Calculated properties

NbTa2Al6 (space group C222); DFT (r2SCAN); mean atomic volume: 16.6 Å³/atom